crystal & symmetry & case & method & remark & result \\
\hline
AlNi$_3$ & Pm$\bar{3}$m & V_Al–C complex, C next to 6 Ni & DFT (r2SCAN) & run without spin, though r2SCAN would give the crystal moments & lowest of the three local vibrational mode energies of C (host atoms fixed) 84 meV; C LVM energy (middle of 3 modes, fixed host) 85 meV; highest vibrational mode energy ħω of C (host atoms fixed) 85 meV \\
Ti on Mo's site beside a vacancy of S in free-standing monolayer 2H-MoS2 & - & - & hybrid DFT (HSE06) & - & charge state with the lowest formation energy at midgap E$_F$ -1 e; upper end of the range of stable charges 0.00 e; minimum stable defect charge q$_{min}$ -2 e \\
gas-phase reaction ZnClBr → ZnBr + Cl & - & - & ωB97M-V//PBE0-D3(BJ) & - & reaction enthalpy for bond cleavage at 298 K 427.6 kJ mol⁻¹; G(products) − G(reactants) at 298 K and 1 bar 389 kJ mol⁻¹; G(products) − G(reactants) at 500 K and 1 bar 361 kJ mol⁻¹; G(products) − G(reactants) at 700 K and 1 bar 333 kJ mol⁻¹ \\
rs-Al$_{0.67}$Sc$_{0.33}$N with 8.33 cation% In & - & stress-free, one quasi-random Al28Sc16In4N48 cell & HSE06 on r²SCAN+rVV10 geometries & not checked against measurements & valence-band-edge shift from the wurtzite phase, referenced to the anions 0.93 eV; ΔCBM vs. wurtzite, anion alignment -0.64 eV \\
a single Ru adatom on bare WC(0001), ending in W & - & - & r²SCAN+rVV10 & - & distance to the closest W atom at the transition state for the easiest surface hop 2.41 Å; z$_{TS}$ − z$_{top}$(clean) for the lowest-barrier hop 1.87 Å; Bader charge at the saddle point of the lowest-barrier hop -0.61 e; magnitude of the adatom's Hirshfeld spin moment at the transition state of the lowest-barrier hop 1.01 Bohr magnetons \\
low-density amorphous InGaZnO$_4$ (5.24 g/cm³) & - & In atom (neighbours O at 2.06, 2.11, 2.12, 2.13 and 2.13 Å; nearest metal In at 3.19 Å; 3.07 Å from the defect) at interstitial H (charge 0; as H on metal; nearest metals Zn at 1.7 Å, In at 2.2 Å, Zn at 2.5 Å, Ga at 2.8 Å and In at 3.1 Å) & HSE06 on r²SCAN geometries & a learned potential made the glass; the structure isn't a minimum in HSE06; this form is never the stable one in HSE06 & s-orbital spin population in the atom's PAW sphere -0.001 electrons; p component of the local spin magnetization in the PAW sphere -0.002 electrons; d spin density integrated over the atom's PAW sphere 0.000 electrons \\
hydrogenated amorphous silicon nitride (SiN:H) with 20% H (modelled as Si44N62H26) & - & reaction Si-N + H2O → Si-OH + H-N of one molecule with one Si-N bond, at one 1.71 Å bond picked as typical, with the attacked Si bonded to 4 N, and the leaving N to 3 Si at angles of 111° and 131° to the bond & PBE0-D3(BJ) on r²SCAN+rVV10 geometries & barely checked against measurements; the glass is a bond-switching model; other bonds change too; probably about 0.2 eV too low, to judge by coupled cluster on molecules; the attacked bond doesn't fully break & E(TS) − E(free molecule) − E(empty glass) 1.94 eV; reaction barrier measured from the molecule's most stable state beside the bond 1.49 eV \\
Cu$_2$O(100) with 5.6 bridging OH per 100 Å² (model for the native oxide on copper) & - & reaction O-H* + Ru(dmpd)2 → O-Ru(dmpd)* + Hdmpd (Ru(dmpd)2 = bis(2,4-dimethylpentadienyl)ruthenium), 1.43 nm² cell & r²SCAN+rVV10 & this method missed its lab check on barriers; the saddle may be that of another motion & transition-state energy relative to the adsorbed state 1.11 eV; ΔE$_{TS}$ (vs. separated reactants) 0.09 eV \\
clean W(110) surface & - & reaction HfCp(NMe2)3 → C11H22HfN3* + H* (by C-H scission; HfCp(NMe2)3 = (cyclopentadienyl)tris(dimethylamido)hafnium) at a full inhibitor layer of bis(dimethylamino)dimethylsilane (bound by SiMe2(NMe2)2 → SiC4H12N* + C2H6N*; 1.3 per nm²), less one molecule per cell,, 1.48 nm² cell, gas at 10 Pa & transition-state theory on r²SCAN+rVV10 & not checked against measurements; an unconfirmed saddle; assumes that the H is carried off; with estimated vibrations & log₁₀ of the net reaction rate per surface site (s⁻¹) at 150 °C, side reactions ignored 4.1; log₁₀ of the net reaction rate per surface site (s⁻¹) at 250 °C, side reactions ignored 4.1; log₁₀ of the net reaction rate per surface site (s⁻¹) at 350 °C, side reactions ignored 4.0 \\
SiH3CH2CHCH2 adsorbed on Si-terminated PtSi(011) (axes b < a < c) & - & - & detailed balance with unit sticking on optB88-vdW//rev-vdW-DF2 & the same calculation in rev-vdW-DF2 missed its lab check on binding energies & log10 of the rate constant for desorption in s⁻¹ at 200 °C 0.7; log10 of the rate constant for desorption in s⁻¹ at 300 °C 3.8; log10 of the rate constant for desorption in s⁻¹ at 400 °C 5.9 \\
zinc-blende GeSi & F-43m & interstitial Al, in the growth that favours it most, with chemical potentials relative to the elements of 0 eV for Al & r²SCAN with HSE06 band edges + a hydrogenic model with r²SCAN's band mass & a lower state may be missing; not checked against measurements & charge-state 0 formation energy (E$_F$ at the VB maximum) 3.51 eV \\
clean Ru(0001) surface & - & reaction BuSH → C4H9S* + H* (by C-H scission; BuSH = butanethiol), 1.01 nm² cell, gas at 10 Pa & transition-state theory on optB88-vdW//r²SCAN+rVV10 & r2SCAN+rVV10 missed its lab check on sticking probabilities; assumes that the H is carried off; with estimated vibrations & log₁₀ of the net reaction rate per surface site (s⁻¹) at 150 °C, side reactions ignored 4.4; log₁₀ of the net reaction rate per surface site (s⁻¹) at 250 °C, side reactions ignored 4.4; log₁₀ of the net reaction rate per surface site (s⁻¹) at 350 °C, side reactions ignored 4.3; log₁₀ of the net reaction rate per surface site (s⁻¹) at 450 °C, side reactions ignored 4.3 \\
amorphous Al$_2$O$_3$ with 7.2 OH/nm² & - & reaction MoCl5 → MoCl4* + Cl* at a full inhibitor layer of acetic acid (bound by AcOH + OH* → C2H3O2* + H2O; 5.4 per nm²), less one molecule per cell,, 1.11 nm² cell & HSE06-D3(BJ)//r²SCAN+rVV10 & not checked against measurements; a structure isn't fully relaxed; from a constrained structure, not a true saddle; one patch of a glass that a learned potential made; the reference layer relaxed to a lower form; the slab has a lower form & ΔE$_{TS}$ (vs. separated reactants) 1.33 eV; transition-state energy relative to the adsorbed state 2.66 eV; ΔE$_{TS}$ = E$_{TS}$(with inhibitor) − E$_{TS}$(without inhibitor), best site on each surface 3.30 eV \\
zincblende GaP & - & phosphorus–gallium divacancy ($\mathrm{V_{P}}$–$\mathrm{V_{Ga}}$), charge +1, spin 1/2, about Cs symmetry, nucleus: Ga with 4 P at 2.34 to 2.41 Å, 5.77 Å from the atom with the most spin, mean of 2 alike & PBEsol on HSE06 geometries & - & atomic spin population (Voronoi partitioning) 0.017 electrons \\
gaseous InI3 & - & name: indium triiodide & ωB97X-D3(BJ) & - & vibrational wavenumber in the harmonic approximation (mode 1 out of 6, lowest first) 46 cm⁻¹; vibrational wavenumber in the harmonic approximation (mode 2 out of 6, lowest first) 49 cm⁻¹; vibrational wavenumber in the harmonic approximation (mode 3 out of 6, lowest first) 70 cm⁻¹; vibrational wavenumber in the harmonic approximation (mode 4 out of 6, lowest first) 167 cm⁻¹; vibrational wavenumber in the harmonic approximation (mode 5 out of 6, lowest first) 256 cm⁻¹; vibrational wavenumber in the harmonic approximation (mode 6 out of 6, lowest first) 257 cm⁻¹ \\
clean Co(0001) surface & - & surface Co atom (bonded to 9 Co, and to Cl of the adsorbate; 0.1 Å above the adsorbate-free surface's top heavy atom; one of 3 alike) beside reacted AlMe2Cl (split into CH3Al (on Co), CH3 (on Co) and Cl (on Co)), coverage 1.19 per nm² & r²SCAN on r²SCAN+rVV10 geometries & other products may be lower & net Bader charge of the cobalt atom in the ground state 0.12 e; Bader charge of Co with the core hole (hole charge included) 0.00 e; local spin moment m$_s$(Co) in the ground state 1.85 Bohr magnetons; m$_{spin}$ at the Co site (core hole present) 0.52 Bohr magnetons; range (max − min) of Co 2p3/2 shifts over like atoms in the initial-state approximation 0.08 eV \\